* InAl3STe5 (Cm): rVV10 (remark: doubtful) average electron effective mass 0.31 m₀
* Ba3SrNb2O9 (P-3m1), -1.2% [11-20] uniaxial strain: PBEsol (remark: doubtful: the result may have an error that comes from the set-up or the analysis) average electron effective mass 0.75 m₀
* Ca3Sc3Ge2TaO14 (P321): r2SCAN average electron effective mass 0.59 m₀
* Y3GaO6 (R3): PBEsol average electron effective mass 0.45 m₀